{"compound": "SrSiF6", "space_group": "Fm-3m", "method": "AFQMC on cohesion (with the RPA's size correction)", "E_coh (AFQMC) [eV per atom]": 5.20, "ratio of the correlation contribution to the total cohesive energy [%]": 24.4}
{"compound": "PbSnS2", "space_group": "Pmc21", "method": "hybrid DFT (HSE06)", "computed minimum direct band gap [eV]": 1.58, "computed Eg (with SOC) [eV]": 0.81, "expt.": "PbSnS2 (Pnma): optical gap = 1.05 eV"}
{"compound": "CsDy2Ag3Te5", "space_group": "Cmcm", "method": "hybrid DFT (HSE06)", "remark": "4f levels left out", "computed band gap [eV]": 1.6}
{"compound": "HfTi2N2", "space_group": "R-3m", "method": "DFT (r2SCAN)", "net magnetic moment μ [μB/atom]": 0.0}
{"compound": "wurtzite LiBr", "space_group": "P63mc", "method": "r2SCAN+rVV10", "enthalpy of formation [eV per atom]": -1.7, "expt.": "LiBr (NaCl type, Fm-3m): formation enthalpy = -83.9 kcal/mol (298 K)"}
{"compound": "Zr2PbC MAX phase", "system": "compare: elements", "method": "DFT (LDA)", "volume V calculated within the local density approximation (LDA) [Å³ per atom]": 17.77, "E_f (LDA) [eV per atom]": -0.778}
{"compound": "YAsSe", "space_group": "P4/nmm", "method": "r2SCAN+rVV10", "enthalpy of formation [eV per atom]": -1.7}
{"compound": "Cu2CdGeTeS3", "space_group": "Cm", "method": "DFT (r2SCAN)", "shear modulus G [GPa]": 27, "Young's modulus (Y) [GPa]": 71}
{"compound": "(010) GdGaSn2 surface", "space_group": "Cmcm", "method": "DFT (r2SCAN)", "surface energy γ [J m⁻²]": 0.6}
{"compound": "ZrNb2C2", "space_group": "R-3m", "method": "DFT (r2SCAN)", "enthalpy of formation [eV per atom]": -0.8}
{"compound": "SrZrO3", "space_group": "Pnma", "method": "DFT (r2SCAN)", "shear modulus G [GPa]": 90, "Young's modulus (Y) [GPa]": 227, "expt.": "Young's modulus = 170 GPa (perovskite)"}
{"compound": "BeZnSi2P4", "space_group": "I-4", "method": "DFT (r2SCAN)", "cell volume per atom [Å³ per atom]": 18}
{"compound": "MgNiGe2O6", "space_group": "C2/c", "method": "r2SCAN+U", "enthalpy of formation [eV per atom]": -2.1}
{"compound": "spinel MnRh2O4", "method": "DFT (r2SCAN)", "remark": "not an altermagnet", "maximum spin polarization of the current over all directions [%]": 0.00, "largest altermagnetic band splitting [eV]": 0.00, "average altermagnetic spin splitting [eV]": 0.000}
{"compound": "α-Li3BN2", "method": "diffusion Monte Carlo on cohesion (with LDA's fixed nodes, against r2SCAN)", "DMC correction to E_coh [eV per atom]": 0.02}
{"compound": "Li2TeS3", "space_group": "P21/c", "method": "r2SCAN+rVV10", "enthalpy of formation [eV per atom]": -0.8}
{"compound": "layered perovskite Ca2Nb2O7", "space_group": "P21", "method": "DFT (r2SCAN)", "B0 [GPa]": 124}
{"compound": "half-Heusler ZrPdSn", "method": "the relaxation of a second structure type (r2SCAN+rVV10)", "DFT bandgap change ΔEg on going to the PbFCl-type phase [eV]": -0.56, "volume change on transformation to the PbFCl-type structure [%]": -6.0}
{"compound": "MnCo2Sn3", "space_group": "Cmmm", "method": "r2SCAN+DMFT at 600 K with a fixed double counting, paramagnetic", "energy gap from paramagnetic DMFT [eV]": 0.0, "max. local √⟨m_z²⟩ (DMFT) [Bohr magnetons]": 3.21, "long-lived local magnetic moment (DMFT) [Bohr magnetons]": 2.94}
{"compound": "CaPd3O4", "space_group": "Pm-3n", "method": "DFT (r2SCAN)", "net magnetic moment μ [μB/atom]": 0.0}
{"compound": "Mn4N3", "space_group": "I4/mmm", "system": "(001) surface", "method": "DFT (r2SCAN)", "surface energy γ [J m⁻²]": 1.1}
{"compound": "Li2MnWO6", "space_group": "R3", "method": "r2SCANh", "computed band gap [eV]": 2.7}
{"compound": "Li5Cu6(P2O7)4", "space_group": "P-1", "method": "r2SCAN+U", "enthalpy of formation [eV per atom]": -2.1}
{"compound": "Au5Tl", "space_group": "P6/mmm", "method": "the RPA on the volume (on r2SCAN's orbitals)", "equilibrium volume V0 within the random phase approximation (RPA) [Å³ per atom]": 20.59}